Simulation summary

detailed balance with unit sticking on rev-vdW-DF2 predicts that N(CH3)3* on Mo(110) (remark: this method missed its lab check on binding energies) has a log10 of the thermal desorption rate constant k_des in s⁻¹ at 200 °C of 4.9, a log10 of the thermal desorption rate constant k_des in s⁻¹ at 300 °C of 6.9 and a log10 of the thermal desorption rate constant k_des in s⁻¹ at 400 °C of 8.2.
RPBE ΔSCF on r2SCAN+rVV10 geometries predicts that a C atom (in CH3AlCl; bonded to 3 H and Al) of reacted AlMeCl2 (split into CH3AlCl (on Ru) and Cl (on Al and Ru)) on bare RuAl(110) (coverage 1.00 per nm²) (remark: its lab check passed, but had no case like this; other products may be lower) has a C 1s BE (vs. EF, one-point calibration to experiment) of 283.20 eV.
PBE0-D3(BJ)//ωB97X-D3(BJ) gives the bimolecular gas-phase addition [Nb((CH3)3CN)(N(CH3)2)3] + NH3 → [Nb((CH3)3CNH)(N(CH3)2)3(NH2)] (remark: not checked against measurements) a reaction enthalpy ΔHr (298 K) of -11.3 kJ/mol.
transition-state theory on HSE06-D3(BJ)//r2SCAN+rVV10 gives the reaction N-H* + MoCl5 → N-MoCl4* + HCl on α-cristobalite SiO2(101) with a surface NH2 density of 4.9 nm⁻² (A = 1.63 nm², P = 10 Pa) (remark: not checked against measurements; the adsorbed by-product has given its proton to another atom; the slab has a lower form; the surface is metastable, as it has a lower form) a −kB d ln k_des/d(1/T) of the gaseous product at 250 °C of 0.75 eV and a log10 k_des (k_des in s⁻¹) for the gaseous product at 250 °C of 9.4.
HSE06-D3(BJ)//r2SCAN+rVV10 gives the etch step (*C)3CH + H2O(g) → (*C)3C(OH) + H2(g) (H2O replacing H) on diamond(111), with one H on each top C atom (0.88 nm² cell) (remark: r2SCAN+rVV10 missed its lab check on barriers) an energy barrier from the adsorbed state of 4.45 eV, a relative energy of the transition state, with the separated reactants as zero of 4.34 eV, a barrier for the reverse step, starting from the adsorbed products of 3.44 eV and an overall barrier including desorption (largest rise from any state to a later one) of 4.45 eV.
harmonic transition-state theory on optB88-vdW//rev-vdW-DF2 predicts that the splitting of adsorbed SiH3N(C(CH3)(NCH3))(CH3) into surface-bound SiH3 and N,N'-dimethylacetamidinate fragments on the (10-11) face of ruthenium (Me-amd: N,N'-dimethylacetamidinate) (remark: the same calculation in rev-vdW-DF2 missed its lab check on barriers; it probably has a faster way to split; only an estimate, as no saddle converged; a reactant or product has no intact minimum) has a log10 of the site-normalized backward rate constant in s⁻¹ at unit coverages, 300 °C of -19.1.
ωB97M-V//ωB97X-D3(BJ) gives gaseous i-C3F7OCH3 (name: heptafluoroisopropyl methyl ether) an energy change of the cation on relaxation from the neutral geometry of -0.82 eV.
ωB97M-V//ωB97X-D3(BJ) gives the ionizing electron collision that splits a free PbF molecule to give F + Pb⁺ + 2e (remark: not checked against measurements) a thermodynamic threshold (T = 0 K) of 11.05 eV.
HSE06-D3(BJ)//r2SCAN+rVV10 predicts that the reaction B2H6 → B2H5* + H* on p(2×2) asymmetric-dimer structure of clean Si(100) (surface cell area 1.18 nm²) (remark: not checked against measurements; other bonds change too) has a reaction energy from the separated reactants to the adsorbed products of -1.91 eV.
r2SCAN+rVV10 with spin–orbit coupling gives Nb on Hf's site in free-standing monolayer 1T-HfS2 (remark: such values missed their lab check) a donor level (0/+1) above Ev of 0.76 eV, a donor level (0/+1) below Ec of 0.81 eV, a (+1/0) charge transition level relative to the vacuum level of -5.88 eV, an acceptor level (-1/0) above Ev of 1.31 eV, an acceptor level (-1/0) below Ec of 0.25 eV and a (0/-1) charge transition level relative to the vacuum level of -5.33 eV.
ωB97M-V//r2SCAN+rVV10 predicts that the reaction [C4H9O3P]H* + Hf(OtBu)4 → [C4H9O3P]Hf(OtBu)3* + tBuOH (Hf(OtBu)4 = tetrakis(tert-butoxo)hafnium) at a full inhibitor layer of butylphosphonic acid (bound by BuPO3H2 + OH* → PC4H10O3* + H2O; 3.3 per nm²), less one molecule per cell, on a-HfO2 with an OH site density of 6.7 sites/nm² (surface cell area 1.19 nm²) (remark: not checked against measurements; crowded by its periodic images; one patch of a glass that a learned potential made) has a reaction barrier from the adsorbed state of 0.78 eV.
harmonic transition-state theory on r2SCAN+rVV10//rev-vdW-DF2 gives the Al(C2H5)3I* + TiI3* ⟶ Al(C2H5)2I* + Ti(C2H5)I3* step at the Al-terminated γ-TiAl (110) slab (remark: the same calculation in rev-vdW-DF2 missed its lab check on barriers; the energy of spin polarization is rev-vdW-DF2's; the program warned about an electronic state; only an estimate, as no saddle converged; the slab's lower magnetic state isn't used) a log10 of the forward rate constant in site⁻¹ s⁻¹ at 200 °C and unit coverages of 7.2, a log10 of the forward rate constant in site⁻¹ s⁻¹ at 300 °C and unit coverages of 7.8, a log10 of the forward rate constant in site⁻¹ s⁻¹ at 400 °C and unit coverages of 8.2 and a log10 of the site-normalized backward rate constant in s⁻¹ at unit coverages, 300 °C of 3.7.